DFT results

DFT (r2SCAN) predicts that Li2BaCr2O8 (space group No. 148) has a crystal density of 3.94 g/cc, a formation energy with respect to competing phases of 20 meV per atom and a cohesion energy of 5.01 eV/atom.
DFT (PBE) predicts that ordered K0.5Na0.5FeO2 (space group No. 20) has a crystal density of 3.21 g/cc, a formation energy with respect to competing phases of 18 meV per atom and a cohesion energy of 4.54 eV/atom.
r2SCAN+U gives MnGeO3 (space group C2/c) a crystal density of 4.88 g/cc and a formation energy with respect to competing phases of -17 meV per atom. As measured, MnGeO3 (orthopyroxene, Pbca) has a density of 4.777 g/cm³ (calculated from lattice constants, X-ray diffraction).
DFT (r2SCAN) predicts that GdCo3Be2 (space group No. 191) has a crystal density of 7.82 g/cc, a cohesion energy of 4.45 eV/atom and an electronic density of states at the Fermi level N(E_F) of 0.38 per eV per atom.
r2SCAN+rVV10 gives SrGa2Te4 (space group No. 82) a crystal density of 5.15 g/cc and a cohesion energy of 3.39 eV/atom.
r2SCAN+rVV10 predicts that Rb3SiS3 (space group No. 12) has a crystal density of 3.03 g/cc, a formation energy with respect to competing phases of -13 meV per atom and a cohesion energy of 3.71 eV/atom.
DFT (r2SCAN) gives Rb2CoF6 (space group I4/mmm) a crystal density of 3.83 g/cc, a formation energy with respect to competing phases of -103 meV per atom and a cohesion energy of 3.85 eV/atom.
DFT (r2SCAN) predicts that EuNi2As2 (space group No. 139) has a crystal density of 8.26 g/cc, a formation energy with respect to competing phases of -24 meV per atom, a cohesion energy of 4.24 eV/atom and an electronic density of states at the Fermi level N(E_F) of 0.59 per eV per atom.
DFT (r2SCAN) gives GdMg3 (space group Pm-3m) a crystal density of 3.70 g/cc, a formation energy with respect to competing phases of -34 meV per atom, a cohesion energy of 2.41 eV/atom and an electronic density of states at the Fermi level N(E_F) of 0.65 per eV per atom.
DFT (r2SCAN) gives Ca2TcO4 (space group No. 55) a crystal density of 4.59 g/cc, a formation energy with respect to competing phases of 27 meV per atom and a cohesion energy of 5.74 eV/atom.
DFT (PBE) predicts that Cs3NbPb2Sn3 (space group No. 63) has a crystal density of 5.32 g/cc, a formation energy with respect to competing phases of 87 meV per atom, a cohesion energy of 2.89 eV/atom and an electronic density of states at the Fermi level N(E_F) of 0.51 per eV per atom.
DFT (r2SCAN) gives Ba2AgRuO5 (space group No. 123) a crystal density of 6.81 g/cc, a formation energy with respect to competing phases of 38 meV per atom and a cohesion energy of 4.94 eV/atom.
DFT (r2SCAN) gives Sr2MgOsO6 (space group I4/m) a crystal density of 6.60 g/cc, a formation energy with respect to competing phases of -50 meV per atom, a cohesion energy of 5.52 eV/atom and an electronic density of states at the Fermi level N(E_F) of 0.34 per eV per atom.
DFT (LDA) gives ordered BiI1.5Cl1.5 (space group No. 43) a crystal density of 5.30 g/cc.
DFT (PBE) predicts that CsTiF5 (space group Fmm2) has a crystal density of 1.82 g/cc, a formation energy with respect to competing phases of 6 meV per atom and a cohesion energy of 4.99 eV/atom.
DFT (r2SCAN) gives Lu4Pt7Ga6 (space group No. 229) a crystal density of 14.07 g/cc, a formation energy with respect to competing phases of -43 meV per atom, a cohesion energy of 5.48 eV/atom and an electronic density of states at the Fermi level N(E_F) of 0.24 per eV per atom.
r2SCAN+rVV10 gives K3Ag3Bi2 (space group No. 166) a crystal density of 5.75 g/cc, a formation energy with respect to competing phases of 6 meV per atom and a cohesion energy of 2.48 eV/atom.
DFT (r2SCAN) gives Cs2PoO3 (space group No. 147) a crystal density of 5.36 g/cc, a formation energy with respect to competing phases of -69 meV per atom and a cohesion energy of 3.43 eV/atom.
DFT (r2SCAN) gives Ba2FeRhO6 (space group R-3m) a crystal density of 6.58 g/cc, a formation energy with respect to competing phases of 0 meV per atom, a cohesion energy of 5.19 eV/atom and an electronic density of states at the Fermi level N(E_F) of 0.33 per eV per atom.
DFT (r2SCAN) gives Mn2RuPd (space group No. 225) a crystal density of 9.30 g/cc, a cohesion energy of 4.43 eV/atom and an electronic density of states at the Fermi level N(E_F) of 0.96 per eV per atom.
r2SCAN+U predicts that iron trifluoride (space group No. 62) has a crystal density of 3.57 g/cc. As measured, FeF3 (D0_12, R-3c) has a density of 3.52 g/cm³.
DFT (PBE) predicts that lead molybdenum sulfide Chevrel phase has a crystal density of 5.98 g/cc, a formation energy with respect to competing phases of 27 meV per atom, a cohesion energy of 5.04 eV/atom and an electronic density of states at the Fermi level N(E_F) of 0.77 per eV per atom. When it is measured, the density is 6.18 g/cm³ (Chevrel).
rev-vdW-DF2 gives ordered Cs0.5Na1.5O (space group No. 166) a crystal density of 3.46 g/cc and a formation energy with respect to competing phases of 7 meV per atom.
rev-vdW-DF2 gives elemental iodine (space group No. 63) a crystal density of 5.11 g/cc and a formation energy with respect to competing phases of -13 meV per atom. Measurements on I (Cmce) find a density of 4.92 g/cm³ (293 K).